Simulation summary

The reaction O-H* + SiMe3(NMe2) → O-SiMe3* + HNMe2 (first ligand exchange) on α-Al$_2$O$_3$(0001), hydroxylated, 15.3 bridging OH groups/nm² (surface supercell of 1.37 nm²) was studied in HSE06-D3(BJ)//r2SCAN+rVV10 (remark: not checked against measurements; includes a rearrangement after desorption; the by-product is still bonded), where its desorption energy of the gaseous product equals -1.81 eV.
gaseous NiOBr (name: bromooxonickel) was studied in ωB97X-D3(BJ), where its Hirshfeld charge on the Ni atom equals 0.46 e, its Hirshfeld charge on the O atom equals -0.21 e, its Hirshfeld charge on the Br atom equals -0.25 e, its Hirshfeld spin population on the Ni atom equals 1.74, its Hirshfeld spin population on the O atom equals 1.16 and its Hirshfeld spin population on the Br atom equals 0.11.
Within r2SCAN+rVV10 on rescaled rev-vdW-DF2 geometries, S_Al in RuAl(100) (Al termination, depth 5.8 Å) (remark: the same calculation in rev-vdW-DF2 missed its lab check on pure metals) is found to have a substitution energy (S taken from gaseous H2S minus H2, Al returned to solid Al) of 1.52 eV.
Within PBEsol (partly with r2SCAN force constants) + T-matrix and Boltzmann transport, magnesium on the carbon site in 4H-SiC (4H, Mg_C(k), q = +2, 2 unpaired spins, relaxed off-center, no phonon–carrier scattering, n$_{def}$ = 1×10²⁰ cm⁻³, orientational average) (remark: the same calculation in r2SCAN missed its lab check on dopants that give free carriers; the defect's scattering is probably a little low; leaves out scattering by the defect's spin or reorientation; may not be converged in the phonon mesh; from a small supercell, whose images affect the defect strongly) is found to have a lattice thermal conductivity at 200 K of 218 W/(m K), a lattice thermal conductivity at 400 K of 108 W/(m K) and a lattice thermal conductivity at 600 K of 78.1 W/(m K).
One Ar atom in phosphosilicate glass (P/Si molar ratio 0.125, simulated as Si$_{32}$P$_4$O$_{74}$) (at the TS, bottleneck of one cell, ring = 9 Si + 9 O, d(bottleneck center–nearest atom) = 1.56 Å in the unperturbed host, guest–host d$_{min}$ = 2.63 Å for Ar···O) was studied in r2SCAN+rVV10 (remark: the glass is a bond-switching model), where its harmonic wavenumber of the guest with the glass held still (highest mode) equals 210 cm-1 and its harmonic wavenumber of the guest with the glass held still (2nd highest mode) equals 170 cm-1.
Within r2SCAN, an O atom (bonded to 3 In and 1 Zn; 2.51 Å from the defect) at interstitial H (charge -1; as H on metal; nearest metals Zn at 1.7 Å, In at 1.8 Å, Zn at 2.7 Å, Zn at 2.8 Å and Zn at 2.8 Å) in amorphous ternary oxide containing indium and zinc in a mole ratio of 1 to 1 (remark: such values missed their lab check; a learned potential made the glass; usually not the lowest form at this charge) is found to have a quadrupole coupling C_Q of ¹⁷O of -1.54 MHz and a field-gradient asymmetry η of 0.70.
A C atom (in C5H13AlO; bonded to 3 H and Al; one of 2 alike) of reacted AlMe2(OiPr) (inserted into a surface Si-O bond) on dehydrated a-SiO$_2$ (strained, exposed Si sites, 1.4 free OH nm⁻²) (θ = 0.69 nm⁻²) was studied in r2SCAN+rVV10 (remark: one small patch, and a learned potential made the glass; the surface is metastable, as it has a lower form; other products may be lower), where its shortest bond length C-H equals 1.09 Å, its longest bond length C-H equals 1.10 Å, its bond length C-Al equals 1.96 Å and its height above the adsorbate-free surface's top heavy atom equals 0.9 Å.
Mo(NH$_2$)F$_6$* → Mo(NH$_2$)F$_5$* + F* on the Mo/N-terminated β-Mo$_2$N(001) surface was studied in rev-vdW-DF2 (remark: this method missed its lab check; the program warned about an electronic state), where its activation barrier from the adsorbed reactant equals 0.15 eV.